DFT results

1. PdRuMoO6 in P-1: r²SCAN total magnetic moment per atom 0.01 Bohr magnetons per atom
2. CeFeAl3Si in P21/m: r²SCAN total magnetic moment per atom 0.00 Bohr magnetons per atom
3. KTl8ScTe6 in I4/m: r2SCAN+rVV10 total magnetic moment per atom 0.00 Bohr magnetons per atom
4. Ba3CS in C2/m: r²SCAN (remark: the magnetic order is undecided) total magnetic moment per atom 0.02 Bohr magnetons per atom
5. IrTa2O7 in Pnna: r2SCAN+rVV10 total magnetic moment per atom 0.00 Bohr magnetons per atom
6. HgReCl6 in R-3: r2SCAN+rVV10 total magnetic moment per atom 0.00 Bohr magnetons per atom
7. MoO in Pm-3m: r²SCAN total magnetic moment per atom 0.00 Bohr magnetons per atom
8. CrTa7Nb8S8 in P4mm: r2SCAN+rVV10 total magnetic moment per atom 0.00 Bohr magnetons per atom